DFT results

Q: What does rev-vdW-DF2 give for SiH4 adsorbed on Co/Si-terminated CoSi(100) precovered with 4.3 PF3 per nm² (1.17 nm² cell)?
A: The shortest bond from adsorbate Si to surface Co is 2.41 Å, the shortest bond from adsorbate H to surface Co is 1.52 Å and the longest Si-H bond length within the adsorbate is 1.72 Å.

Task: estimate the rev-vdW-DF2 result for SiH<sub>3</sub>I on Co/Si-terminated CoSi<sub>2</sub>(110).
Answer: shortest bond from adsorbate Si to surface Co 2.21 Å, shortest bond from adsorbate Si to surface Si 2.91 Å, shortest bond from adsorbate H to surface Co 1.57 Å, shortest bond from adsorbate I to surface Co 2.68 Å, shortest bond from adsorbate I to surface Si 2.83 Å and longest Si-H bond length within the adsorbate 1.77 Å